Computed values

crystal, space group, system, functional, remark, surface energy [J/m2]
B₃CoMo₃, No. 63, "(001) surface plane, terminated by half a plane of Co over MoB", DFT (r2SCAN), -, 3.72
Nb₄NiSi, No. 124, "(100) surface plane, terminated by half a plane of Ni over Nb", DFT (r2SCAN), -, 2.74
ordered TiGe₀.₅Si₁.₅, No. 20, "(110) surface plane, terminated by 2 Si over 2 Ti", DFT (r2SCAN), -, 1.84
R-Nb2O5, C2/m, "(100) surface, ending in O over NbO", DFT (r2SCAN), -, 0.82
SrCaSe2, R-3m, "(21-34) surface, ending in SrCaSe2 over SrCaSe2", r2SCAN+rVV10, -, 0.79
O₃SmTi, No. 62, "(010) surface plane, terminated by half a plane of SmO over O", r2SCAN+U, -, 2.06
β-AuTi₃, No. 223, "(110) surface plane, terminated by half a plane of Au over Ti", DFT (r2SCAN), -, 2.31
magnesium metavanadate (MgV₂O₆), No. 15, "(100) surface plane, terminated by O over O, V and O", DFT (r2SCAN), -, 0.60
Au₂CaSi₂, No. 139, "(001) surface plane, terminated by half a plane of Au over Si", DFT (r2SCAN), -, 1.18
Ge₂HoRh₂, No. 139, "(103) surface plane, terminated by Rh over Ge", DFT (r2SCAN), -, 1.32
Ga₁₀La₂Ni, No. 139, "(116) surface plane, terminated by Ga over 3 Ga", DFT (r2SCAN), -, 0.91
BrI₃Pb₃S, No. 11, "(101̄) surface plane, terminated by I (out of PbIBr) over PbBr (out of PbIBr) and Pb", r2SCAN+rVV10, -, 0.22
BiGeS₅Sr₂, No. 36, "(100) surface plane, terminated by BiGeS5Sr2 over BiGeS5Sr2", r2SCAN+rVV10, -, 0.79
Chevrel phase InMo₆S₈, -, "(112̄0) surface plane, terminated by S over S", DFT (r2SCAN), -, 0.50
Al₆PtZn₂, No. 71, "(011) surface plane, terminated by Al over Zn, Al and Al", DFT (r2SCAN), -, 1.41
Ba₂NiO₆Re, No. 225, "(100) surface plane, terminated by half a plane of Ba over O", DFT (r2SCAN), -, 1.09
PdF4, Fdd2, "(010) surface, ending in half a plane of F over half a plane of F and Pd", DFT (r2SCAN), "The electron affinity lies outside the usual range, so it may be wrong", 0.38
OSi₂Sr₆, No. 14, "(101̄) surface plane, terminated by Sr over Sr and Sr", DFT (r2SCAN), -, 0.54
Cl₄STl₆, No. 128, "(100) surface plane, terminated by Tl (out of TlCl₂) over 2 Cl (out of TlCl₂) and Tl", r2SCAN+rVV10, -, 0.33
InNi₄Y, No. 216, "(110) surface plane, terminated by half a plane of Ni over YNi₂In", DFT (r2SCAN), -, 1.77
Au₃In₃Sr, No. 59, "(121) surface plane, terminated by In over 2 Au", DFT (r2SCAN), -, 0.68
HfMgO₆Y₂, No. 14, "(010) surface plane, terminated by half a plane of O over half a plane of O and YO", DFT (r2SCAN), -, 1.67
B2 RuGa, Pm-3m, "(111) surface, ending in half a plane of Ru over Ga", DFT (r2SCAN), -, 2.23
Y2Sc3Rh2, C2/m, "(001) surface, ending in Sc over Rh", DFT (r2SCAN), -, 1.18